Task: estimate the vdW-DF2 result for Al2Mg2Te4Se in P-3m1, trigonal (+1% [1-100] uniaxial strain, lateral dimensions fixed) (remark: without LO-TO splitting).
Answer: highest-frequency Γ mode without LO–TO splitting 366 cm^-1

Task: estimate the GGA-PBEsol result for ZrBaSiO5 in C2/c, monoclinic.
Answer: mean atomic volume 14.2 A^3/atom